## β-Si3N4(0001) slab terminated by 6.0 NH2 and 6.0 NH per square nanometer of surface, N atom (in Cl3H5HfN3Ti; bonded to H, Ti and Hf) of the adsorbed product of the step Hf-N-H* + TiCl4 → Hf-N-TiCl3* + HCl (earlier: HfCl4 binds at N-H and loses Cl as HCl, then NH3 replaces the grafted group's Cl with NH2, releasing HCl (three times)), adsorbate coverage of 0.67 per nm²
HSE06 ΔSCF on r2SCAN+rVV10 geometries results
remark: its lab check passed, but had no case like this; the product may have lower forms
N 1s core-level binding energy (CLBE, from the surface's pre-adsorption vacuum level, aligned to one measured peak): 400.07 eV
N 1s core-level shift with respect to the substrate line: -0.36 eV